DFT results

RuSi2BP5 in P1, No. 1; PBE; magnetization M: 0.00 μB/atom
CuP2O6 in C2/c, No. 15; r²SCAN (remark: the magnetic order is undecided); magnetization M: 0.11 μB/atom
lithium copper tungsten oxide LiCuW4O12 in Immm, No. 71; r²SCAN; magnetization M: 0.00 μB/atom
lithium chromium fluoride LiCrF4 in C2, No. 5; r2SCAN+U; magnetization M: 0.00 μB/atom
CsCaRh4As4 in P4/mmm; r²SCAN; magnetization M: 0.00 μB/atom
KCrTe in P4/nmm; r²SCAN; magnetization M: 0.00 μB/atom
Th2C2Br in C2/m, No. 12; r2SCAN+rVV10; magnetization M: 0.00 μB/atom
barium indium germanide BaInGe in P63/mmc, No. 194; r²SCAN; magnetization M: 0.00 μB/atom